Calculated properties

Within PBE, SnSiCO6 (P2, No. 3) is found to have a calculated minimum direct band gap of 2.636 eV.